Calculated properties

CoIn [#221]
functional: WC
DOS within ~0.2 eV of E$_{F}$: 0.690 states/eV per atom
mean Fermi speed: 3.970 10⁵ m/s
spin polarisation in the vicinity of the Fermi level: 22.28 %
largest local magnetic moment (spin contribution): 0.495 μB

orthorhombic RuB$_{2}$, biaxial ε$_{∥}$ = -0.5%, (010) plane
functional: TPSS
DOS within ~0.2 eV of E$_{F}$: 0.199 states/eV per atom

NaIH$_{6}$ [#166]
functional: r2SCAN-L
remark: doubtful
electron effective mass m*: 0.34 mₑ

InGa$_{3}$As$_{3}$N [#6], +3.6% strain applied along the [001] axis
functional: DFT (r2SCAN)
lowest zone-center optical phonon frequency (negative if imaginary): 59.15 cm-1

ordered CdS$_{0.875}$Se$_{0.125}$ [#156]
functional: LMBJ
theoretical E$_{g}$: 2.22 eV

ZrTiSi2 [Pmc21]
functional: DFT (PBEsol)
DOS within ~0.2 eV of E$_{F}$: 0.299 states/eV per atom
polycrystalline shear modulus in the Voigt-Reuss-Hill approximation: 98.34 GPa
Young's modulus E in the Hill approximation: 242.7 GPa
energy difference ΔE with respect to the Pmn21 phase: 22.64 meV atom⁻¹
Poisson's ratio (Hill): 0.234
v$_{L}$ (polycrystal): 7.475 km/s

Y$_{3}$SbSe$_{2}$ [#71]
functional: DFT (PBEsol)
remark: without LO-TO splitting
highest phonon wavenumber at q = 0 (without LO–TO splitting): 225 cm-1

WIr$_{2}$Si$_{2}$ [#164]
functional: WC
DOS within ~0.2 eV of E$_{F}$: 0.722 states/eV per atom

stannite Cu$_{2}$CdSnS$_{4}$ [#121], +1.2% strain applied along the [001] axis
functional: hybrid DFT (HSE06)
theoretical E$_{g}$: 1.22 eV
expt.: unstrained Cu2CdSnS4 (tetragonal, I-42m): band gap = 1.4 eV

HfVSn [#139]
functional: DFT (PBEsol)
DOS within ~0.2 eV of E$_{F}$: 0.606 states/eV per atom
polycrystalline shear modulus in the Voigt-Reuss-Hill approximation: 45.51 GPa
Young's modulus E in the Hill approximation: 123.0 GPa
single-crystal elastic constant C11: 148.2 GPa
single-crystal elastic constant C12: 127.1 GPa
single-crystal elastic constant C13: 124.0 GPa

Mn2CoGa [F-43m], +2.4% biaxial strain in the (001) plane
functional: SevenNet-l3i5 (machine-learned potential)
lowest zone-center optical phonon frequency (negative if imaginary): -26.80 cm-1

CsNaAg$_{2}$Se$_{2}$ [#164]
functional: LMBJ
electron effective mass m*: 0.20 mₑ

RbTaOI3Br [P1]
functional: HSE06+D3(BJ)
theoretical E$_{g}$: 1.78 eV

Lu2N [R-3m], on the lattice of Sc2N
functional: hybrid DFT (HSE06)
lowest zone-center optical phonon frequency (negative if imaginary): 122.7 cm-1

HfZr2VN4 [P2/m], on the lattice of HfZr2TaN4
functional: PBEsol+DMFT
largest persistent d-electron local moment in the paramagnet: 1.950 μB
largest instantaneous d-shell moment m$_{inst}$: 2.425 μB

YNiSi [#194]
functional: PBEsol+DMFT
theoretical E$_{g}$: 0.00 eV

Al$_{6}$WO$_{12}$ [#148]
functional: DFT (r2SCAN)
lowest zone-center optical phonon frequency (negative if imaginary): 191.2 cm-1
average ε$_{∞}$: 3.932
mean long-wavelength refractive index: 1.983
linear birefringence (e-ray index minus o-ray index): -0.035

CaCo$_{2}$As$_{2}$ [#164]
functional: PET-OMat-S (machine-learned potential)
lowest zone-center optical phonon frequency (negative if imaginary): 90.49 cm-1

Zr2NbB6 [P6/mmm]
functional: MS1
DOS within ~0.2 eV of E$_{F}$: 0.215 states/eV per atom

NbWO$_{5}$ [#38]
functional: PET-MAD-S 1.6 (machine-learned potential)
remark: without LO-TO splitting
highest phonon wavenumber at q = 0 (without LO–TO splitting): 738 cm-1

BaPdZnAl [#160]
functional: rev-vdW-DF2
DOS within ~0.2 eV of E$_{F}$: 0.767 states/eV per atom
mean Fermi speed: 4.782 10⁵ m/s

MgCd$_{2}$ZnO$_{4}$ [#160], [0001]–[11-20] shear strain: +1.8%
functional: hybrid DFT (HSE06)
⟨d$_{NN}$⟩: 2.041 Å
minimum distance from O to its nearest neighbors: 1.946 Å
distance from oxygen to the furthest atom in its first coordination sphere: 2.196 Å

Ba4Pb3O10 [I4/mmm]
functional: DFT (r2SCAN)
DOS within ~0.4 eV of E$_{F}$: 0.357 states/eV per atom

LaPtP [I41md]
functional: DFT (PBEsol)
remark: doubtful: two programs disagree under PBEsol
ρ$_{0λ}$ along c: 59.26 10⁻¹⁶ Ω m²

TlSe-type In$_{0.5}$Ga$_{0.5}$Te, biaxial ε$_{∥}$ = +2%, (110) plane
functional: DFT (r2SCAN)
remark: doubtful
lowest zone-center optical phonon frequency (negative if imaginary): -34.85 cm-1

BaScCu$_{2}$Ge$_{2}$ [#164], at the lattice parameters of BaYCu$_{2}$Ge$_{2}$
functional: DFT (r2SCAN)
electron-phonon resistivity at 300 K: 42.3 micro-ohm cm

Sr$_{2}$CaS$_{3}$ [#164]
functional: OFR2
ΔH$_{f}$: -2.31 eV atom⁻¹

Ag$_{2}$HgSnSe$_{2}$S$_{2}$ [#5]
functional: BEEF-vdW
ΔH$_{f}$: -0.23 eV atom⁻¹

Sn$_{5}$Ge$_{4}$C$_{3}$ [#156]
functional: PET-OMAD-S (machine-learned potential)
average volume per atom: 19.5 Å³ per atom

BaPdIn [#187]
functional: DFT (PBEsol)
single-crystal elastic constant C44: 13.89 GPa
isotropically averaged Drude plasma energy: 4.449 eV
Drude plasma frequency for light polarized in the basal plane: 4.838 eV
ω$_{p}$ ∥ c: 3.546 eV
(ρλ)_avg over directions: 16.08 10⁻¹⁶ Ω m²
ρλ figure of merit for basal-plane transport: 14.91 10⁻¹⁶ Ω m²

YAgSe$_{2}$ [#113]
functional: evGW0@r2SCAN
theoretical E$_{g}$: 1.95 eV

MgCdTe2 [P-4m2]
functional: hybrid DFT (HSE06)
average volume per atom: 34.5 Å³ per atom